DFT results

When Li4MoO5 [P-1] is calculated with r²SCAN+U, harmonic, the r2SCAN+U frequency of the lowest zone-center optical mode (imaginary reported as negative) is 79 cm⁻¹, the highest Γ-point phonon frequency without LO-TO splitting (r2SCAN+U) is 822 cm⁻¹, the lowest phonon frequency at cell-doubling wave vectors (r2SCAN+U, negative if imaginary) is 50 cm⁻¹, the lowest phonon frequency ω_min in r2SCAN+U (negative if imaginary, otherwise set to 0) is 0 cm⁻¹, the phonon ω_max (r2SCAN+U) is 860 cm⁻¹ and the average vibrational frequency from r2SCAN with a Hubbard U correction is 390 cm⁻¹.